Simulation summary

Formula, Space group, System, Method, Remark, Result
Al1 Cu3 Y2 Zn4, "P-4m2, tetragonal", "neutral antisite Al on the Y sublattice, 40-atom cell", r2SCAN, -, mean outward relaxation of the nearest neighbours around the defect -0.024 Å; largest host-atom relaxation distance 0.252 Å
Al2 As5 Ga4 P1, "R3, rhombohedral", "Bi atom occupying an As lattice site (site 2 of 3), 1 in 20", PBEsol, -, substitution energy E_sub 1.19 eV
Ti3Pt, Pm-3n, "Ni substituting for Pt, 1 in 8", r2SCAN+rVV10, -, DOS near EF (about ±0.4 eV) 1.158 states/eV per atom
chalcopyrite magnesium germanium phosphide, -, "Nb atom occupying a Ge lattice site, 1 in 8", LDA, doubtful: it includes the strain energy of another functional's geometry, substitution energy E_sub 0.51 eV
In1 N8 Sc5 Y2, "P4/mmm, tetragonal", "neutral Sc vacancy (site 1 of 2), 32-atom cell", PBEsol+SOC, "doubtful: the moment doesn't fit the electron count, so bands are partly filled on this k-mesh", total magnetization of the cell 0.782 μ_B; maximum atom-resolved spin moment 0.081 μ_B; maximum absolute site-resolved orbital moment m_orb 0.001 μ_B
BaOsF6, R-3, -, r2SCAN+D3(BJ)-ATM, doubtful: it includes the strain energy of another functional's geometry, formation enthalpy -2.84 eV atom⁻¹
Ag2 Ga1 In1 Sr1, "Imm2, orthorhombic", "neutral antisite Ag on the In sublattice, 25-atom cell, from the pure elements", WC, doubtful: it includes the strain energy of another functional's geometry, formation energy 0.57 eV
Nb2MoCu, P4/mmm, "W substituting for Mo, 1 in 8", PBEsol, -, substitution energy E_sub 0.20 eV
Mo3 Ta1, "P4/nmm, tetragonal", -, HSE06, -, DOS near EF (about ±0.4 eV) 0.337 states/eV per atom
Ir3 Zn1, "I4/mmm, tetragonal", -, HSE06, -, computed band gap 0.00 eV
As1 Hf1 P1 Ti1, "P-3m1, trigonal", "Pb atom occupying an As lattice site, 1 in 8", r2SCAN, -, substitution energy E_sub 2.55 eV
Mg3 Se7 Zn4, "R3m, rhombohedral", -, AM05, doubtful: it includes the strain energy of another functional's geometry, formation enthalpy -0.88 eV atom⁻¹